{"formula": "low-cristobalite SiO2(101) (single-silanol coverage: 4.9 nm⁻²)", "case": "band of the bend of OH bonded to Si (mixed with the Si-O stretch of OH bonded to Si; motion of the slab's own bonds; the 3rd highest in wavenumber of 3 such; one mode per cell) at the reacting site after the step O-H* + SiPh(OMe)3 → O-SiPh(OMe)2* + MeOH, slab model with a cell area of 1.6 nm²", "xc": "rev-vdW-DF2", "remark": "such values missed their lab check in r2SCAN+rVV10; the product may have lower forms", "band position (harmonic approximation) [cm⁻¹]": 872}